Crystal, System, Functional, Remark, Lowest principal static permittivity, Middle principal static permittivity, Highest principal static permittivity
perovskite-type CaTiO3 in which sodium replaces 4 of the calcium atoms and niobium replaces 4 of the titanium atoms in 8 formula units, "single stress-free SQS, space group P1, pseudocubic axes a ≤ b ≤ c, single-domain response at 0 K and constant strain", GGA-PBEsol, "the same calculation in r2SCAN+rVV10 missed its lab check; the perovskite cell's tilts and polarity may come from its cation order; the cell is polar, so this may be a frozen ferroelectric's response; r2SCAN+rVV10 overestimates undoped CaTiO3's permittivity", 91.5, 124, 191
"TiO2:In (rutile, 2 In_Ti + 1 V_O in 16 f.u.)", "lowest-energy configuration found, relaxed to zero stress, space group P1, ideal rutile axes with a ≤ b, single domain at 0 K and constant strain", r2SCAN+rVV10 with PBEsol's Born charges and ε∞, this method missed its lab check; the rutile cell can't hold a distortion that may lower it; undoped rutile TiO2 comes out much too soft, 34.4, 81.2, 150
perovskite-type BaTiO3 in which lanthanum replaces 2 of the barium atoms and gallium replaces 2 of the titanium atoms in 8 formula units, "one quasirandom supercell, unstressed, monoclinic Cm, pseudocubic a ≤ b ≤ c, single domain at T = 0 K under constant strain", GGA-PBEsol, "the same calculation in r2SCAN+rVV10 missed its lab check; the cell is polar, so this may be a frozen ferroelectric's response", 56.2, 75.5, 267
"(Sb + N)-doped rutile TiO2 (16-f.u. cell, 1 Ti replaced with Sb, 1 O replaced with N)", "energetically preferred among the configurations studied, no residual stress, space group No. 8 (Cm), a ≤ b (ideal rutile host axes), monodomain at 0 K with strain held fixed", GGA-PBEsol, "the same calculation in r2SCAN+rVV10 missed its lab check; functionals disagree on whether it's polar; the cell is polar, so this may be a frozen ferroelectric's response; undoped rutile TiO2 comes out much too soft", 211, 235, 424